Q: What does DFT (PBE) give for α-CsCl (Pm-3m, cubic) (ε_biax = +1.5% in the (111) plane, all other strains zero)?
A: The E(ε) − E(0) is 1.161 meV per atom and the ⟨σ∥⟩ (tension positive) is 0.441 GPa.

Task: estimate the DFT (PBE) result for Au3PdCu4Sn4 (Amm2) (-1.5% uniaxial strain along [100]) (remark: doubtful).
Answer: E(ε) − E(0) 1.662 meV per atom

Q: What does SCAN give for Ge₅Si (P-3m1, trigonal) (-2% biaxial strain parallel to (0001))?
A: The E(ε) − E(0) is 11.25 meV per atom and the ⟨σ∥⟩ (tension positive) is -4.471 GPa.

Q: What does DFT-LDA give for ZnMg₂O₃ (P-3m1, trigonal) (+1.6% [1-100] uniaxial strain, lateral dimensions fixed)?
A: The E(ε) − E(0) is 2.425 meV per atom and the σ_uniaxial (tensile > 0) is 5.115 GPa.

Q: What does MACE-MPA-0 (machine-learned potential) give for Mn3Se2 (P4mm) (+6.75% shear strain between [100] and [001])?
A: The E(ε) − E(0) is 5.112 meV per atom and the shear stress is 1.403 GPa.

Task: estimate the DFT (PBE) result for AlGa₂InO₆ (Cm, monoclinic) (+0.5% biaxial strain parallel to (100)).
Answer: E(ε) − E(0) 0.352 meV per atom and ⟨σ∥⟩ (tension positive) 1.184 GPa

Q: What does DFT (PBEsol) give for wurtzite LiBr (-4.5% [1-100] uniaxial strain, lateral dimensions fixed)?
A: The E(ε) − E(0) is 5.054 meV per atom and the σ_uniaxial (tensile > 0) is -1.390 GPa.

Q: What does SevenNet-0+D3(BJ) (machine-learned potential) give for In2AlN3 (P3m1) (+2% biaxial strain in the (10-10) plane, other dimensions held)?
A: The E(ε) − E(0) is 11.43 meV per atom and the ⟨σ∥⟩ (tension positive) is 6.273 GPa.